At the SevenNet-l3i5 (machine-learned potential) level, tetragonal Cd<sub>4</sub>N<sub>3</sub> [#139] shows an elastic stiffness constant C<sub>44</sub> of 21.68 GPa and a VRH Poisson's ratio of 0.386.
At the PET-OMat-S (machine-learned potential) level, TaMnNi5Rh [Pmmm] (-0.8% uniaxial strain along [010]) shows a volume per atom of 12.2 Å^3/atom.